MS2 run on Mg3CdZn2Te6 in P3m1 finished: hole conductivity effective mass (directional harmonic mean) = 0.382 m0
PBE run on monoclinic HfO2 in P2_1/c, no. 14, (100) biaxial strain, ε = -3% (remark: doubtful) finished: hole conductivity effective mass (directional harmonic mean) = 2.680 m0
PBE run on CdInAlO4, freestanding sheet (remark: doubtful: the gap is so narrow that the bands may be inverted) finished: hole conductivity effective mass (directional harmonic mean) = 0.590 m0
PBEsol run on Pb2ZrTiO6 in P4mm, no. 99, (110) in-plane biaxial strain of +2.4%, no out-of-plane cell relaxation finished: hole conductivity effective mass (directional harmonic mean) = 0.564 m0, energy difference ΔE with respect to the unstrained lattice = 10.86 meV per atom, average in-plane normal stress (+ tensile, − compressive) = 5.436 GPa
PBE run on HfZrTi2O8 in C222, -0.8% uniaxial strain along [001] (remark: doubtful) finished: hole conductivity effective mass (directional harmonic mean) = 2.660 m0
r2SCAN run on InGa3Al2N6 in Pm, no. 6, -1% [010] uniaxial strain (remark: doubtful) finished: hole conductivity effective mass (directional harmonic mean) = 0.566 m0
rSCAN run on cubic double perovskite Sr2GaSbO6, (110) biaxial strain, ε = +2% (remark: doubtful) finished: hole conductivity effective mass (directional harmonic mean) = 1.012 m0
RPBE run on YAlN2 in P3m1, no. 156 finished: hole conductivity effective mass (directional harmonic mean) = 2.149 m0
r2SCAN run on Ca2TiMnO6 in Fm-3m, no. 225 (remark: not the ground state) finished: hole conductivity effective mass (directional harmonic mean) = 1.109 m0, largest on-site spin moment = 2.693 μB
optB86b-vdW run on cubic BaTiO3 in Pm-3m, +0.75% biaxial strain in the (001) plane (remark: doubtful) finished: hole conductivity effective mass (directional harmonic mean) = 1.134 m0
LDA run on ScGe2SbSe5 in P3m1, no. 156, (0001) biaxial strain, ε = -2.25% (remark: doubtful: the gap is so narrow that the bands may be inverted) finished: hole conductivity effective mass (directional harmonic mean) = 0.616 m0
revPBE run on TiSiC2 in P3m1, no. 156 finished: hole conductivity effective mass (directional harmonic mean) = 1.660 m0
r2SCAN run on Zn2GaAl3O8 in R-3m (remark: doubtful) finished: hole conductivity effective mass (directional harmonic mean) = 0.887 m0
PBE run on ScInO3 in C2/m, no. 12, lattice parameters set to ScGaO3 values finished: hole conductivity effective mass (directional harmonic mean) = 1.014 m0
PBEsol run on BaSeO4 in F-43m, no. 216 (remark: doubtful) finished: hole conductivity effective mass (directional harmonic mean) = 1.901 m0
r²SCAN+D4 run on InGaS2 in R3m, no. 160, (0001) biaxial strain, ε = -1% finished: hole conductivity effective mass (directional harmonic mean) = 0.375 m0